Q: What does r2SCAN give for monoclinic Pt3B (No. 8)?
A: The net spin moment is 0.00 Bohr magnetons per atom.

Q: What does optB86b-vdW give for monoclinic TeI (No. 8)?
A: The net spin moment is 0.00 Bohr magnetons per atom.